We ran PBEsol on CuAu2AgSn4 [P2/m] and found that its ⟨d_NN⟩ (Cu site, 8-fold coordination) is 2.739 Å.